With HSE06, we obtain for the tetragonal RaCd2P2(101) surface (No. 139) (12.2 Å thick) an EA of 3.6 eV.
Calculations on the tetragonal Cs2NiBr5(100) surface (No. 107) (18.8 Å thick) with PBEsol yield an EA of 5.5 eV.
Calculations on the monoclinic ordered InP0.5Sb0.5(100) surface (No. 5) (10.9 Å thick) with HSEsol (remark: doubtful: the k-mesh, or the interpolation on it, may be too coarse) yield an EA of 3.9 eV.
Calculations on the (11-20) surface of LiGeBiTe3 (P3m1) (4.3 Å film) with r²SCAN yield an EA of 3.5 eV.
With HSE06, we obtain for the orthorhombic CdZn2Te3(010) surface (No. 44) (19.7 Å thick) an EA of 3.6 eV.
Calculations on the orthorhombic LuScO3(100) surface (No. 62) (8.4 Å thick) with HSE12 yield an EA of 2.2 eV.
Calculations on the monoclinic Al2O3(010) surface (No. 14) (6.0 Å thick) with rVV10 yield an EA of 3.9 eV. In the lab, Al2O3 (amorphous) shows an electron affinity of 3 eV.
Calculations on a 2D form of Hf3S3Se2Te with r²SCAN yield an EA of 4.9 eV.
Calculations on the hexagonal GaAl2As3(10-10) surface (No. 186) (6.9 Å thick) with HSE06 yield an EA of 3.6 eV.
Calculations on the hexagonal Ca3SeC3(11-20) surface (No. 187) (10.1 Å thick) with r²SCAN yield an EA of 2.4 eV.
Calculations on the monoclinic ordered Sr0.5Ca0.5O2(010) surface (No. 12) (9.5 Å thick) with HSE06 yield an EA of 0.7 eV.
With HSE06, we obtain for the orthorhombic Sn2Ge3SeTe4(100) surface (No. 44) (8.4 Å thick) (remark: doubtful) an EA of 3.9 eV.